Calculated properties

Within DD-RSH-CAM with spin-orbit coupling, monoclinic Bi2TeO6 [P2_1/c] is found to have a calculated smallest vertical gap relative to the band gap Eg, both from DD-RSH-CAM of 0.11 eV. Within r²SCAN, monoclinic Nb9Se [C2/m] is found to have an enthalpy of formation of -0.1 eV atom⁻¹. trigonal W2KrTe4 [P-3m1] was studied in r²SCAN+rVV10, where its enthalpy of formation equals -0.1 eV atom⁻¹. rhombohedral Ra3Pr4O9 [R3] was studied in GGA-PBEsol, where its ρ equals 7.39 g/cc. Cu2CrO5 [C2/c] was studied in r²SCAN, where its max. atomic moment equals 0.60 μ_B and its magnetization equals 0.00 T. VReO6 [P21] was studied in r²SCAN+rVV10, where its ρ equals 5.83 g/cc, its energy above the lowest-energy combination of other phases equals 3 meV per atom and its E_coh per atom equals 5.77 eV atom⁻¹. In the lab, Fe2O3 (R-3c) shows a band gap of 2.2 eV (hematite, direct). α-Fe2O3 [R-3c] was studied in HSE, where its Heyd–Scuseria–Ernzerhof (HSE06) energy gap Eg equals 3.42 eV. Within r²SCAN+U, Li2MnSiO4 [I-42m] is found to have a ρ of 3.21 g/cc and an energy above the lowest-energy combination of other phases of 17 meV per atom.